1. unsupported (001) nanosheet comprising 6 cationic layers of m-ZrO2 (P21/c), surface loading of 3 H2O for every 27 Å² of each face: r2SCAN+rVV10 (remark: not checked against measurements) in-plane surface stress τ in the direction of the 5.13 Å cell vector (positive in tension) -0.99 N/m, surface stress σ_s perpendicular to the 5.13 Å cell vector (negative if compressive) -2.05 N/m, magnitude of the surface shear stress along the 5.13 Å cell edge 0.72 N/m